{"compound": "Ta4N3", "space_group": "I4/mmm", "system": "migration of the In interstitial, NaCl-derived structure with ordered structural vacancies", "method": "r²SCAN", "Bader charge of In (at the transition state) [e]": -0.44, "magnetic moment of In (at the transition state) [μB]": 0, "relaxation volume (at the transition state) [Å³]": 28.2, "shortest In-Ta distance (at the transition state) [Å]": 2.35, "shortest In-N distance (at the transition state) [Å]": 2.67}
{"compound": "NiSi2", "space_group": "Fm-3m", "system": "In on Si's site", "method": "r²SCAN", "Bader charge of In [e]": 0.59, "magnetic moment of In [μB]": 0, "relaxation volume [Å³]": 8.7, "shortest In-Ni distance [Å]": 2.48, "shortest In-Si distance [Å]": 2.74}